HISS + transition-state theory with r²SCAN prefactors run on oxygen vacancy (V_O) in amorphous gallium zinc oxide with Ga:Zn = 1:2, mean over sites (remark: a learned potential made the glass; not checked against measurements) finished: base-10 logarithm of the transition-state-theory rate (per second) for the lowest-barrier vacancy hop, q = +2, 100 °C = 1.8, base-10 logarithm of the transition-state-theory rate (per second) for the lowest-barrier vacancy hop, q = +2, 250 °C = 5.0
HSE06 (relaxed in HSE06) + transition-state theory with r²SCAN prefactors run on O_i in amorphous Ga2O3, mean over sites (remark: a learned potential made the glass; not checked against measurements; it may sooner change its charge at most sites; a lower hop is often missed) finished: log10 of the per-second rate at which the O–O bond moves to another pair of O by its lowest-barrier path, charge state 0, at 100 °C = -6.6, log10 of the per-second rate at which the O–O bond moves to another pair of O by its lowest-barrier path, charge state 0, at 250 °C = -0.9, log10 of the per-second rate at which the O–O bond moves to another pair of O by its lowest-barrier path, charge state 0, at 400 °C = 2.2
r²SCAN + transition-state theory run on V_O containing one H in amorphous In_3W_1Zn_2O_x, mean over sites (remark: a learned potential made the glass; not checked against measurements) finished: log10 of the jump rate in Hz at 100 °C, lowest-barrier H hop between metal neighbours, charge state +1 = -4.6, log10 of the jump rate in Hz at 250 °C, lowest-barrier H hop between metal neighbours, charge state +1 = 0.3, log10 of the jump rate in Hz at 400 °C, lowest-barrier H hop between metal neighbours, charge state +1 = 3.0
HSE06 + transition-state theory with r²SCAN prefactors run on interstitial H in amorphous In-Ga-Sn oxide (In:Ga:Sn = 1:1:1), mean over sites (remark: a learned potential made the glass; not checked against measurements) finished: log10 of the intersite proton jump rate in Hz at 100 °C, lowest-barrier hop between O sites, charge state +1 = 3.1, log10 of the intersite proton jump rate in Hz at 250 °C, lowest-barrier hop between O sites, charge state +1 = 5.9, log10 of the intersite proton jump rate in Hz at 400 °C, lowest-barrier hop between O sites, charge state +1 = 7.5
HSE06 + transition-state theory with r²SCAN prefactors run on interstitial chlorine in amorphous indium gallium zinc oxide (In:Ga:Zn = 1:3:6), mean over sites (remark: a learned potential made the glass; not checked against measurements; a lower hop is often missed; one hop doesn't show how mobile it is) finished: log10 ν for the lowest-barrier Cl move to another site, ν in s⁻¹, q = -1, at 100 °C = -5.4, log10 ν for the lowest-barrier Cl move to another site, ν in s⁻¹, q = -1, at 250 °C = -0.2, log10 ν for the lowest-barrier Cl move to another site, ν in s⁻¹, q = -1, at 400 °C = 2.7
HSE06 + transition-state theory with r²SCAN prefactors run on amorphous indium hafnium oxide (In:Hf = 5:1 in atomic ratio) with interstitial hydrogen, mean over sites (remark: a learned potential made the glass; not checked against measurements; in r2SCAN it would probably ionise first at some sites) finished: log10 of the jump rate in Hz at 100 °C, lowest-barrier H hop between metal neighbours, charge state -1 = 1.5, log10 of the jump rate in Hz at 250 °C, lowest-barrier H hop between metal neighbours, charge state -1 = 4.9, log10 of the jump rate in Hz at 400 °C, lowest-barrier H hop between metal neighbours, charge state -1 = 6.8
HSE06 + transition-state theory with r²SCAN prefactors run on F on O's site in amorphous In-Ga oxide (In:Ga = 3:1), mean over sites (remark: a learned potential made the glass; not checked against measurements; a lower hop is often missed; one hop doesn't show how mobile it is) finished: log10 ν for the lowest-barrier F move to another site, ν in s⁻¹, q = +1, at 100 °C = -10.5, log10 ν for the lowest-barrier F move to another site, ν in s⁻¹, q = +1, at 250 °C = -3.7, log10 ν for the lowest-barrier F move to another site, ν in s⁻¹, q = +1, at 400 °C = 0.0
HISS + transition-state theory with r²SCAN prefactors run on O vacancy binding two H atoms in amorphous In-Zn-O (In:Zn = 1:5), mean over sites (remark: a learned potential made the glass; not checked against measurements; in r2SCAN it would probably ionise first at some sites; a larger cell would probably lower r2SCAN's barrier at most sites) finished: log10 of the per-second rate, lowest barrier, for 2 M–H → H2 at charge 0 and 100 °C = -8.5, log10 of the per-second rate, lowest barrier, for 2 M–H → H2 at charge 0 and 250 °C = -2.2, log10 of the per-second rate, lowest barrier, for 2 M–H → H2 at charge 0 and 400 °C = 1.3
HSE06 + transition-state theory with r²SCAN prefactors run on interstitial chlorine in amorphous indium gallium zinc oxide (In:Ga:Zn = 1:2:1), mean over sites (remark: a learned potential made the glass; not checked against measurements; a lower hop is often missed; one hop doesn't show how mobile it is) finished: log10 ν for the lowest-barrier Cl move to another site, ν in s⁻¹, q = -1, at 100 °C = -4.9, log10 ν for the lowest-barrier Cl move to another site, ν in s⁻¹, q = -1, at 250 °C = 0.2, log10 ν for the lowest-barrier Cl move to another site, ν in s⁻¹, q = -1, at 400 °C = 2.9
DD-PBE0 + transition-state theory with r²SCAN prefactors run on interstitial oxygen in amorphous indium gallium zinc oxide (In:Ga:Zn = 2:3:1), mean over sites (remark: a learned potential made the glass; not checked against measurements; it may sooner change its charge at some sites; a lower hop is often missed) finished: decimal logarithm of the per-second rate at which the extra oxide ion moves on over the lowest barrier, charge -2, at 100 °C = 1.3, decimal logarithm of the per-second rate at which the extra oxide ion moves on over the lowest barrier, charge -2, at 250 °C = 4.6, decimal logarithm of the per-second rate at which the extra oxide ion moves on over the lowest barrier, charge -2, at 400 °C = 6.4
HSE06 + transition-state theory with r²SCAN prefactors run on F_O in low-density a-InGaZnO4 (5.24 g/cm³), mean over sites (remark: a learned potential made the glass; not checked against measurements; a lower hop is often missed; one hop doesn't show how mobile it is) finished: log10 ν for the lowest-barrier F move to another site, ν in s⁻¹, q = +1, at 100 °C = -4.0, log10 ν for the lowest-barrier F move to another site, ν in s⁻¹, q = +1, at 250 °C = 0.9, log10 ν for the lowest-barrier F move to another site, ν in s⁻¹, q = +1, at 400 °C = 3.7
r²SCAN + transition-state theory run on V_O containing one H in amorphous In_4Ga_2Zn_3O_x, mean over sites (remark: a learned potential made the glass; not checked against measurements; in r2SCAN it would probably ionise first at some sites) finished: log10 of the jump rate in Hz at 100 °C, lowest-barrier H hop between metal neighbours, charge state +1 = -9.2, log10 of the jump rate in Hz at 250 °C, lowest-barrier H hop between metal neighbours, charge state +1 = -2.8, log10 of the jump rate in Hz at 400 °C, lowest-barrier H hop between metal neighbours, charge state +1 = 0.8